First-principles data

tetragonal Hf4CuGa(101) surface (P4/mcc), 8.1 Å film / optB88-vdW (remark: doubtful: it includes the strain energy of another functional's geometry) / surface energy γ: 1.92 J/m2
tetragonal Ba2CuO4(001) surface (I4/mmm), 19.1 Å film / HSE06 hybrid DFT (remark: doubtful: it includes the strain energy of another functional's geometry) / surface energy γ: 0.34 J/m2